DFT results

| Formula | Symmetry | Method | Highest polar LO phonon frequency [1/cm] |
|---|---|---|---|
| Li$_{4}$MoO$_{5}$ | P$\bar{1}$ | r2SCAN | 861 |
| La2Ti2O7 | Cmc21 | r2SCAN | 832 |
| Ga$_{2}$TaSbO$_{8}$ | Cmmm | r2SCAN | 795 |
| Cs$_{2}$ZnH$_{4}$ | Pnma | r2SCAN | 1529 |